Crystal, Space group, Theory, Remark, Result
ordered Ge0.625Si0.375, Amm2, GFN1-xTB (tight binding), without LO-TO splitting, maximum zone-center phonon frequency (no LO-TO splitting) 404 1/cm
HfTi2C2N, P3m1, vdW-DF3-opt2, -, average volume per atom 11 Å³ per atom